First-principles data

PBEsol run on calcium-doped HfO2 in the polar Pca2_1 phase, Ca on 3.12% of cation sites with compensating V_O on 1.56% of O sites, in-plane cell vectors of the polar phase's (001) plane scaled by +2% biaxial strain, own orientation of lowest energy, one special quasi-random Hf31CaO63 cell (remark: not checked against measurements) finished: ΔE relative to the polar Pca2_1 film = -14.8 meV per formula unit
ωB97M-V//ωB97X-D3(BJ) run on Te + Cl⁺ dissociation channel of gas-phase TeCl⁺ (remark: not checked against measurements) finished: E_diss at 0 K = 6.76 eV
ωB97M-V//ωB97X-D3(BJ) run on gaseous Co(CO)2, name: dicarbonylcobalt finished: proportion of Co 3d character in the vertically ionised molecular orbital = 66 %, proportion of Co 4s character in the vertically ionised molecular orbital = 33 %, root-mean-square radius of the orbital emptied on vertical ionisation = 1.2 Å
r2SCAN-D4/SMD//B3LYP-D4 run on the aqueous reaction H3PO4 + [In(OH)3(NH2)]⁻ → NH3 + [P(O)(OH)2(OIn(OH)3)]⁻, undissociated molecules at 1 mol/L in pure water, no explicit solvent (remark: checked against only a few measurements) finished: Gibbs free energy change for the reaction at 25 °C = -118.5 kJ mol⁻¹
RPBE at r2SCAN's lattice run on InGaZnO4 (IGZO) (P2/m), interstitial O neighboring interstitial O (O_i–O_i), Ga and Zn ordered in rows, charge -2, C1 symmetry, local vibrational mode: the highest of 2, mainly a stretch of O-O (remark: its lab check passed, but had no case like this; the structure may be metastable in r2SCAN; may depend on the cell's size and k-points) finished: harmonic vibrational frequency = 855 cm-1
r2SCAN with HSE06 band edges run on zinc-blende AlP (F-43m), interstitial C (remark: a lower state may be missing; such peaks were too low in GaN) finished: emission maximum assuming radiative electron capture by a center of charge +1 = 1.08 eV
rev-vdW-DF2//r2SCAN+rVV10 run on F-covered monoclinic HfO2(-111), 18.3 F atoms/nm², reaction Hf* + 4 F* + HNMe2(g) → Hf vacancy + HfF3(NMe2)(g) + HF(g) at a top Hf atom (originally bonded to already come out onto the surface, 6.3 Å from its site, and has 6 F), reconstructed surface, 1.31 nm² cell (remark: r2SCAN+rVV10 missed its lab check on which materials etch; the surface has many rebuilt forms, and lower ones may exist; the surface is metastable, as it has a lower form) finished: overall reaction energy, normalised to the number of atoms removed = 3.30 eV
r2SCAN run on non-crystalline In–Ga–Zn oxide with [In]:[Ga]:[Zn] = 4:2:3, In atom (neighbours O at 2.06, 2.12, 2.15, 2.18 and 2.57 Å; nearest metal Ga at 3.08 Å; 2.17 Å from the defect) at an O vacancy (charge +1; the missing O was bonded to 3 In; nearest metals In at 1.9 Å, In at 2.2 Å, In at 2.3 Å, Ga at 3.0 Å and Zn at 3.1 Å) (remark: a learned potential made the glass; it may ionize in a larger cell; this form is never the stable one in HSE06) finished: s-orbital spin population in the atom's PAW sphere = 0.022 electrons, p contribution to the atom's net spin in its projector augmented-wave (PAW) sphere = 0.016 electrons, d-orbital spin population in the atom's PAW sphere = 0.005 electrons
LDA on r2SCAN+rVV10 geometries run on a free-standing (101) film of 6 cation layers cut from tetragonal (P42/nmc) HfO2, indexed on a 3.6 × 3.6 × 5.2 Å cell, bare, doped with 2 Gd for Hf and 1 O vacancy per 45 Å² cell, dopants in the outermost cation layer (remark: the same calculation in r2SCAN+rVV10 missed its lab check; the doped film is only metastable; the doped film is only metastable with the dopants in the middle) finished: energy of segregation from the middle of the film (negative if exothermic) = -0.691 eV per Gd
a collision-limit estimate on r2SCAN-D4//PBE0-D3(BJ) run on the gas-phase reaction ScCl2 → ScCl + Cl (remark: not checked against measurements; a ground state's spin is unsure) finished: upper limit of log10 k∞ (k∞ in s⁻¹) at 200 °C = -40.3, upper limit of log10 k∞ (k∞ in s⁻¹) at 300 °C = -30.6, upper limit of log10 k∞ (k∞ in s⁻¹) at 400 °C = -23.8
B2GP-PLYP-D3(BJ)//ωB97X-D3(BJ) run on dissociative electron attachment to gas-phase W(NH2) giving NH2⁻ and W (remark: not checked against measurements; includes a large, rough spin-orbit shift; a ground state's spin is unsure) finished: 0 K thermochemical limit for the reaction = 3.32 eV
detailed balance with unit sticking on rev-vdW-DF2 run on AlF adsorbed on the Rh (111) facet (remark: this method missed its lab check on binding energies) finished: lg(k_des/s⁻¹) at T = 200 °C = -17.2, lg(k_des/s⁻¹) at T = 300 °C = -11.5, lg(k_des/s⁻¹) at T = 400 °C = -7.5
r2SCAN run on Ti substituting for Al at the Σ5 (310)[001] symmetric tilt grain boundary in RhAl with the CsCl structure, 0.84 nm² per solute atom (remark: not checked against measurements) finished: minimum segregation energy over all sites, relative to a substitutional site in bulk RhAl (negative if bound) = -0.39 eV
transition-state theory on HSE06-D3(BJ)//r2SCAN+rVV10 run on amorphous SiO2 with 4.1 OH per nm², reaction [C4H9O3P]H* + HfCp2Me2 → [C4H9O3P]Hf(C5H5)2Me* + CH4 (HfCp2Me2 = bis(cyclopentadienyl)dimethylhafnium) at a full inhibitor layer of butylphosphonic acid (bound by BuPO3H2 + OH* → PC4H10O3* + H2O; 3.4 per nm²), less one molecule per cell,, 1.45 nm² cell, gas at 10 Pa (remark: not checked against measurements; one patch of a glass that a learned potential made; the slab has a lower form; with estimated vibrations) finished: Arrhenius activation energy E_a with the adsorbed state as initial state, T = 250 °C = 0.73 eV, common logarithm of the forward reaction rate coefficient (per second, from the adsorbed state) at 250 °C = 4.7, lg(k_rev/s⁻¹), T = 250 °C = -16.2, activation energy from the local Arrhenius slope for gaseous product desorption at 250 °C = 0.18 eV, common logarithm of k_des in s⁻¹ for the volatile product at 250 °C = 10.8, decadic logarithm of the reaction probability per incident molecule at 250 °C = -5.5
LAK on r2SCAN geometries run on amorphous In-Ga-Zn oxide (In:Ga:Zn = 1:1:2), Zn atom (bonded to 4 O; 2.30 Å from the defect) at interstitial H (charge +1; as a hydroxyl; nearest metals Zn at 2.3 Å, Zn at 2.5 Å, Ga at 2.5 Å, In at 2.9 Å and Ga at 3.0 Å) (remark: such values missed their lab check; a learned potential made the glass; the sign means little, as η is near 1) finished: ⁶⁷Zn quadrupole coupling C_Q (eQV_zz/h) = 12.7 MHz
scalar-relativistic r2SCAN run on an isolated pair of neutral Si and Ga atoms, lowest electronic state found finished: energy separation of the two lowest-lying electronic configurations found at an internuclear distance of 1.1 Å = 0.37 eV, energy separation of the two lowest-lying electronic configurations found at an internuclear distance of 1.2 Å = 0.72 eV, energy separation of the two lowest-lying electronic configurations found at an internuclear distance of 1.6 Å = 0.96 eV, energy separation of the two lowest-lying electronic configurations found at an internuclear distance of 1.8 Å = 0.14 eV, energy separation of the two lowest-lying electronic configurations found at an internuclear distance of 2 Å = 0.45 eV, energy separation of the two lowest-lying electronic configurations found at an internuclear distance of 2.2 Å = 0.89 eV
HSE06 run on Si3N4 on polar-face Al0.25Ga0.75N, N atom (bonded to 1 H at 1.02 Å, 1 Al at 1.92 Å and 2 Ga at 1.94 to 1.97 Å; 3.5 Å from the defect's centre; 0.8 Å into the Al0.25Ga0.75N from the interface at the N face (000-1) of Al0.25Ga0.75N) at an N vacancy (charge +3; 2.3 Å into the amorphous Si3N4 from the interface at the N face (000-1) of Al0.25Ga0.75N) in a stack (remark: one small model of the interface; includes a wider rearrangement of the stack) finished: N IAO charge (ground state) = -0.88 e
harmonic transition-state theory on optB88-vdW//rev-vdW-DF2 run on elementary step *SiIOC(CH3)(CHC(CH3)(O)) → *acac + *SiI over RuSi(110) (CsCl-type, Ru/Si-terminated), acac: acetylacetonate (remark: the same calculation in rev-vdW-DF2 missed its lab check on barriers) finished: base-10 logarithm of the forward reaction rate constant in s⁻¹ at 200 °C = 6.0, base-10 logarithm of the forward reaction rate constant in s⁻¹ at 300 °C = 7.0, base-10 logarithm of the forward reaction rate constant in s⁻¹ at 400 °C = 7.7, log₁₀(k_−1/s⁻¹), reverse step, per site with θ = 1 for each reacting adsorbate, T = 300 °C = 11.5
PBEsol + harmonic transition-state theory on rescaled r2SCAN geometries and vibrations run on Al3Sc (scandium trialuminide) (Pm-3m), He diffusing interstitially, at 1 bar He, assuming a dilute solution and no compound formation (remark: not checked against measurements) finished: log10 P (permeability in atoms/m/s, T = 100 °C) = -35.1, log10 P (permeability in atoms/m/s, T = 400 °C) = -12.1, log10 P (permeability in atoms/m/s, T = 800 °C) = -1.4
PBEsol on r2SCAN+rVV10 geometries run on wurtzite AlN(0001) thin film sandwiched between CoAl(110) electrodes under short-circuit conditions, 8 cation layers, CsCl-type CoAl pseudomorphic to the film, single ferroelectric domain, abrupt junctions (remark: the same calculation in HSE06 missed its lab check) finished: conduction-band offset from the electrode Fermi level (P away from the interface) = 2.07 eV, electron injection barrier at the electrode to which the polarization points = 2.55 eV, hole barrier height for polarization directed away from the interface = 2.16 eV, E_F − E_V at the interface that the polarisation points towards = 1.68 eV
r2SCAN+rVV10//rev-vdW-DF2 run on Ni(CO)2 adsorbed on the Ni/Si-terminated NiSi(111) surface (remark: the same calculation in rev-vdW-DF2 missed its lab check) finished: ΔE_form (ref. Ni(s), CH4(g), H2O(g), H2(g)) = 2.87 eV
r2SCAN run on diamond cubic Si (Fd-3m), Pt on Si's site next to interstitial C, charge +1, Cs symmetry, atom: the defect's C, with 3 Si as neighbours finished: maximum eigenvalue of the atom's 3×3 on-site Hessian block (all other atoms frozen) = 38.3 eV/Å², second-largest eigenvalue of the single-atom Hessian (all other atoms frozen) = 16.1 eV/Å², on-site force constant along the softest direction (all other atoms fixed) = 3.95 eV/Å²
r2SCAN+rVV10 run on H-terminated Ge(111) (one H per surface Ge atom), etch step (*Ge)3GeH + H2O(g) → (*Ge)3Ge(OH) + H2(g) (H2O replacing H), 1.25 nm² supercell (remark: this method missed its lab check on barriers) finished: E_a (from the adsorbed state) = 1.72 eV, E(TS) − E(separated reactants) = 1.59 eV, E(TS) − E(adsorbed products) = 1.66 eV, overall barrier height (greatest energy of any state above any preceding one, desorption steps included) = 1.72 eV
r2SCAN+rVV10 run on bare Ru(0001), reaction AlMe2* → AlMe* + Me* (further dissociation; following AlMe3 → AlMe2* + Me*; the grafted Al is bonded to three Ru of the surface), 1.01 nm² cell (remark: a ligand had already left the adsorbed group, unlike in the equation; the starting fragment isn't quite the equation's; the surface rearranged as it relaxed) finished: zero-point energy correction to the activation energy = -0.03 eV